First-principles data

## ordered HfTe0.5Se1.5, free-standing 2D crystal
GGA-PBE results
nearest-neighbor distance averaged over all atoms: 2.717 Å
thickness between the outermost atoms: 3.413 Å
a-axis lattice constant: 3.819 Å
lattice constant b: 6.615 Å
average distance between Se and its 3 nearest neighbours: 2.686 Å
average distance between Te and its 3 nearest neighbours: 2.905 Å

## cerussite (lead carbonate), (010) surface plane, 7.7 Å thick film
GGA-PBEsol results
nearest-neighbor distance averaged over all atoms: 1.517 Å
distance between the top and bottom atomic planes of the slab: 7.269 Å
smallest interatomic separation: 1.248 Å

## InGaAs2 (space group Amm2), Hg substituting for Ga (site 1 of 2), 1 in 8
SevenNet-0+D3(BJ) (machine-learned potential) results
ΔE_sub: 1.0 eV

## W (space group Im-3m)
GGA-PBE results
DOS within ~0.2 eV of EF: 0.446 states/eV per atom
average Fermi velocity: 8.097 10⁵ m/s

## CsGaS2-mC16 (space group C2/c), (001) surface, 11.0 Å film
vdW-DF-cx results
remark: doubtful: it includes the strain energy of another functional's geometry
surface energy γ: 0.5 J m-2

## AgGaSeTe(010) surface (space group Cc), 4.3 Å thick film
HSE06@PBE results
ionization potential (IP): 6.3 eV

## Au3Ag3Sn2 (space group P-6m2)
GGA-PBE results
remark: doubtful
DOS within ~0.4 eV of EF: 0.310 states/eV per atom

## rocksalt magnesium oxide(001) surface, 6.3 Å thick film
GGA-PBEsol results
surface energy γ: 1.0 J m-2
lab value: surface energy 1.2 J/m² (rock-salt, (001) face)

## Cd2AsCl (space group R3m)
PET-OMat-S (machine-learned potential) results
remark: without LO-TO splitting
highest phonon wavenumber at q = 0 (without LO–TO splitting): 202 cm^-1

## antimony telluride, neutral Te vacancy (V_Te) (6-fold site) in a sheet, 45-atom simulation cell, biaxially strained in-plane by -2%
PW91 results
vacuum work function: 4.2 eV

## Cu2HfP2 (space group P-3m1), (0001) surface, 12.1 Å film
r²SCAN results
remark: doubtful: it includes the strain energy of another functional's geometry
surface energy γ: 0.7 J m-2

## tungsten sulfoselenide (space group C2/m), free-standing 2D crystal, N = 3 layers
PBE+D3(BJ) results
electron affinity (EA): 3.9 eV

## HfS2Se6Zr3 (space group Pm), neutral Se vacancy (V_Se) (site 2 of 6), 24 atoms per supercell
PBE+D3(BJ) results
remark: doubtful: the moment doesn't fit the electron count, so bands are partly filled on this k-mesh
net magnetic moment of the simulation cell (spin only): 1.463 μB
maximum spin magnetic moment on a single atom: 0.217 μB

## cubic gallium nitride, Pb on the Ga site (Pb_Ga), 1-in-27 replacement
r2SCAN+rVV10 results
ΔE_sub: 4.8 eV

## wurtzite aluminum arsenide(10-10) surface, 10.4 Å thick film
GGA-PBE results
remark: doubtful: it includes the strain energy of another functional's geometry
surface energy γ: 0.7 J m-2

## 4H-tin disulfide, free-standing 2D crystal, N = 3 layers
r2SCAN+rVV10 results
electron affinity (EA): 5.3 eV
lab value: SnS2 (P-3m1): electron affinity 4.16 eV (single crystal, 300 K, slight surface contamination, possible band bending, XPS and IPES)

## MoP (space group P-6m2), (11-20) surface, 9.6 Å film
WC results
remark: doubtful: it includes the strain energy of another functional's geometry
surface energy γ: 2.7 J m-2

## tetragonal iron telluride
rVV10 results
DOS within ~0.4 eV of EF: 0.726 states/eV per atom
spin polarization near the Fermi level: 10.43 %
maximum spin magnetic moment on a single atom: 1.988 μB
lab value: ordered moment 2 μB (for Fe)

## Pb3Se2Te(010) surface (space group P2_1/m), 6.6 Å thick film
HSE06@PBE results
electron affinity (EA): 3.9 eV

## monoclinic HfO2 (space group P21/c), neutral Hf vacancy, 24-atom cell
GGA-PBEsol results
net magnetic moment of the simulation cell (spin only): 4 μB
maximum spin magnetic moment on a single atom: 0.754 μB

## MoReSe4 (space group Cm)
GGA-PBE results
remark: doubtful: it includes the strain energy of another functional's geometry
E_f: -0.4 eV/atom

## AuCu2In2Ni(11-20) surface (space group P3m1), 4.4 Å thick film
r²SCAN results
remark: doubtful: it includes the strain energy of another functional's geometry
surface energy γ: 0.9 J m-2

## GaAlO3 (space group R-3), (10-11) surface, 8.1 Å film
LDA results
electron affinity (EA): 5.0 eV

## IGZO(11-20) surface (space group R3m), 8.2 Å thick film
LDA results
ionization potential (IP): 6.3 eV

## bismuth disulfide (space group C2/m)
GGA-PBEsol results
E_f: -0.3 eV/atom

## PdPtSi (space group Amm2)
PET-OMat-S (machine-learned potential) results
volume per atom: 15 Å^3/atom

## KLaTi2O6 (space group I-42m)
GGA-PBEsol results
remark: doubtful
harmonic average of the effective mass of holes over crystal directions: 1.179 m₀

## Janus SSeSn (space group P3m1), free-standing 2D crystal, 1L
PBEsol+D3 results
remark: doubtful
electron affinity (EA): 5.1 eV

## Al5GaN6 (space group P31m)
GGA-PBEsol results
a-axis lattice constant: 5.409 Å
unit-cell edge length c: 5.024 Å
ρ: 3.766 g/cm^3
nearest-neighbor distance averaged over all atoms: 1.895 Å
smallest interatomic separation: 1.885 Å

## AuGa, film, in (001) orientation,, approx. thickness 13 Å, Zn instead of the outermost Ga
RPBE results
DOS within ~0.2 eV of EF: 0.342 states/eV per atom

## Mo2ReS8Ti (space group Pmm2), P on the S site (P_S) (next to 2 Mo and 1 Ti), 1-in-16 replacement
PBE+D3(BJ) results
a-axis lattice constant: 3.174 Å
lattice constant b: 11.64 Å
unit-cell edge length c: 5.521 Å
mean distance between the dopant and its 3 nearest neighbours: 2.435 Å
relative change in volume per atom: -0.597 %

## HfZrS2O2 (space group Cmmm)
GGA-PBE results
average distance between S and its 3 nearest neighbours: 2.532 Å